DFT-PBEsol run on rhombohedral Ba₃Mg₃AsN₂H₃ (R3) finished: average electron effective mass = 0.48 m_0